Crystal & Case & Method & Remark & net Bader charge of the reacting O atom at the TS [e] & net Bader charge of the reacting H atom at the TS [e] & net Bader charge of the reacting Ru atom at the TS [e] & net Bader charge of the reacting C atom at the TS [e] \\
\hline
a-SiO$_2$ with an OH site density of 4.1 sites/nm² & reaction O-H* + Ru(EtCp)(dmpd) → O-Ru(EtCp)* + Hdmpd (Ru(EtCp)(dmpd) = (2,4-dimethylpentadienyl)(ethylcyclopentadienyl)ruthenium) at a full inhibitor layer of butylphosphonic acid (bound by BuPO3H2 + OH* → PC4H10O3* + H2O; 3.4 per nm²), less one molecule per cell,, in-plane cell area 1.45 nm² & r2SCAN+rVV10 & an unconfirmed saddle; one patch of a glass that a learned potential made; the slab has a lower form & -1.56 & 0.03 & 0.83 & 0.02 \\